Formula	Space group	System	Method	Remark	E_surf [J/m2]
triclinic Zr₉VO₂₀(110) surface	No. 1	-	r²SCAN+U	may be polar	0.9
Ca2InPN4	Pmn21	(110) surface	DFT (r2SCAN)	-	0.8
orthorhombic BaSr₂RhO₅(011) surface	No. 71	-	DFT (r2SCAN)	-	0.9
orthorhombic LiRh₃(010) surface	No. 44	-	DFT (r2SCAN)	-	2.0
trigonal PdPtBi₂(202̄1) surface	No. 164	-	DFT (r2SCAN)	-	0.7
triclinic La₁₇Sn₆VO₃₆(100) surface	No. 1	-	DFT (r2SCAN)	-	0.7
monoclinic Ag₂In₂GeS₆(111̄) surface	No. 9	-	DFT (r2SCAN)	may be polar	0.4
CdIn2Se4	I-42m	(102) surface	DFT (r2SCAN)	-	0.5